When CuAsTeSe (Pnma, no. 62) (temperature: 600, bands: hse06, carriers: electrons, doping: 19) is calculated with AMSET without the carriers' screening of phonons (r2SCAN's bands fitted to HSE06's, with spin-orbit coupling), the polar optical phonon (POP) fraction of intrinsic electron scattering at 600 K is 76 %, the 1/τ_POP (electrons, pure crystal, 600 K) is 33.8 per ps and the AMSET thermopower at n = 10¹⁹ cm⁻³ and T = 600 K is -319 uV/K. When Sc7Ti2TaN10 (P2/m) is calculated with r2SCAN meta-GGA, the minimum plasma energy over polarizations is 4.23 eV, the principal plasma energy ratio ħω_p,mid/ħω_p,max is 0.82, the fraction of incident solar radiation absorbed by a flat surface is 49 %, the visible light transmission (VLT) at 200 nm film thickness is 9 %, the negative of the ratio of the real to the imaginary part of the permittivity at 555 nm is 0.00 and the reflectivity at 555 nm is 8 %. When AsPO4 (R3, no. 146) is calculated with HSE06 hybrid DFT, the calculated smallest valence-to-conduction band separation at the same k-point is 5.90 eV. We ran r2SCAN meta-GGA on Ca (I4/mmm, no. 139) and found that its lowest principal value of ρ_e-ph at 300 K from the r2SCAN functional is 9.04 μΩ cm and its phonon-limited resistivity–density product at 300 K is 14.0 μΩ cm g/cm³. When intermetallic Tb12CuAl3 (Im-3m, no. 229) is calculated with r2SCAN meta-GGA, the mass per unit volume is 8.02 g/cc and the density of states at the Fermi energy is 1.21 per eV per atom. We ran r2SCAN+rVV10 on rubidium indium antimonide (Rb6In23Sb17) (P3, no. 143) and found that its compression modulus is 34 GPa. We ran Slack's formula on r2SCAN's elastic constants on GaAl4As5 (P3m1) and found that its κ_L (Slack, 300 K) is 9.3 W m-1 K-1. We ran the Bethe-Salpeter equation (on r2SCAN's bands) on strontium copper oxide (SrCu2O4) (Fmmm, no. 69) and found that its BSE binding energy of the lowest singlet exciton is 1.353 eV, its energy separation from S_1 to the first bright excitonic state is 924 meV, its energy difference ΔE between the first non-dark singlet state and the lowest singlet state is 924 meV, its total oscillator strength density of the lowest-lying bright exciton is 0.42 per nm³, its first bright exciton's oscillator strength in its most strongly absorbed polarisation is 1.2 per nm³ and its E(S_1) − E(T_1) is 588.5 meV. When zirconium tin oxide (ZrSnO4) (Pmmm, no. 47) (temperature: 300) is calculated with r2SCAN meta-GGA, the κ_L along the highest-κ direction at 300 K (r2SCAN, BTE) is 30.21 W m-1 K-1, the directionally averaged lattice thermal conductivity κ_l at 300 K for a monoisotopic composition (Peierls–Boltzmann equation, r2SCAN) is 24.25 W m-1 K-1, the fractional four-phonon contribution to the inverse lifetime of heat-carrying phonons at 300 K from Boltzmann transport theory at the r2SCAN level is 5.5 %, the Λ_50 at 300 K (phonon BTE, r2SCAN) is 46.4 nm, the phononic thermal conductivity κ_ph parallel to the crystallographic a axis at 300 K from the BTE at the r2SCAN level is 20.62 W m-1 K-1 and the κ_lat,b (300 K, BTE, r2SCAN) is 20.07 W m-1 K-1. We ran Boltzmann equation in r2SCAN+rVV10 on MgSb2I2 (P-3m1) (temperature: 300) and found that its average lattice thermal conductivity at 300 K from the Boltzmann transport equation with r2SCAN is 4.19 W m-1 K-1, its lowest directional κ_L at 300 K (r2SCAN, phonon BTE) is 0.55 W m-1 K-1, its ratio of κ_L in the most conductive direction to that in the least conductive at 300 K (Boltzmann transport, r²SCAN) is 10.83, its average frequency-normalised phonon linewidth at 300 K (Boltzmann transport, r2SCAN) is 3.67 % and its ratio of coherence conductivity κ_c to total lattice thermal conductivity κ_L at 300 K (BTE with the r2SCAN functional) is 1.40 %. When sodium scandium telluride (NaSc2Te4) (P2/m, no. 10) (spin-orbit: if heavy) is calculated with the bands' velocities (r2SCAN, with PBEsol's spin-orbit correction), the Drude plasma energy at the r2SCAN level, with any correction for the spin-orbit interaction is 2.19 eV. When zinc hafnium nitride (ZnHfN2) (Pna2_1, no. 33) is calculated with r2SCAN, of the electrons alone, at long wavelengths, the Δn is 0.069 and the index of refraction is 2.475. We ran r2SCAN meta-GGA on sodium tin chloride (NaSnCl3) (R3c, no. 161) and found that its mass per unit volume is 2.73 g/cc, its ΔE vs. competing phases is 15 meV per atom and its cohesive energy per atom is 3.17 eV/atom. We ran r2SCAN meta-GGA on LaBN2 (P21) and found that its mass per unit volume is 5.61 g/cc, its ΔE vs. competing phases is 44 meV per atom and its cohesive energy per atom is 6.45 eV/atom. When vanadium sulfide (VS2) (P6_3/mmc, no. 194) is calculated with HSE06+D3, the total magnetic moment per atom is 0.0 μB per atom. When YPb3 (I4/mmm) is calculated with r2SCAN meta-GGA, the mass per unit volume is 10.17 g/cc, the cohesive energy per atom is 3.48 eV/atom and the density of states at the Fermi energy is 0.604 per eV per atom. We ran r2SCAN's bands fitted to HSE06's (with spin-orbit coupling) on ordered SnAs1.5P0.5 (Cm, no. 8) (temperature: 900, bands: hse06, carriers: holes, doping: 19) and found that its energy gap E_g of the band structure used, at the HSE06+SOC level is 1.30 eV. We ran a fit to the RPA's screening (on r2SCAN's bands) on Tl2LaSbS4 (C2) and found that its screening parameter is 1.20 Å⁻¹. When tetragonal scheelite BiVO4 is calculated with a fit to the RPA's screening (on r2SCAN's bands), the screening parameter is 1.36 Å⁻¹. When intermetallic Li4MgZn12Al12 (I-43m, no. 217) is calculated with r2SCAN meta-GGA, the rigidity modulus is 41 GPa and the Young's modulus is 104 GPa. When scandium tin nitride (Sc2SnN) (P6_3/mmc, no. 194) is calculated with phonons alone in r2SCAN, at 300 K, the electron mean free path λ (300 K) is 11.4 nm. We ran r2SCAN meta-GGA on Ba2C12HF (P-6m2) and found that its r2SCAN resistivity of a square wire of width 8 nm at 300 K, including any spin-orbit correction is 13.9 μΩ cm, its Ziman resistivity ρ_e-ph at T = 77 K (r²SCAN plus SOC correction, if any) is 1.41 μΩ cm, its Drude plasma energy at the r2SCAN level, with any correction for the spin-orbit interaction is 4.42 eV, its ratio of the resistivity along the least conductive direction to that along the most conductive is 137.91 and its smallest principal value of the phonon-limited resistivity tensor at 300 K is 6.75 μΩ cm. When the (1 1 0) face of hafnium beryllium carbide (Hf3Be2C4) (Pnnm, no. 58) is calculated with r2SCAN meta-GGA, the work function Φ is 3.5 eV. Experimentally, AgInS2 (chalcopyrite, I-42d) has a refractive index of 2.5. We ran r2SCAN+rVV10 with independent particles and HSE06's gap, at long wavelengths on silver indium sulfide (AgInS2) (R-3m, no. 166) and found that its Δn(ω→0) in the IPA is 0.182 and its zero-frequency IPA refractive index n(0) is 2.49.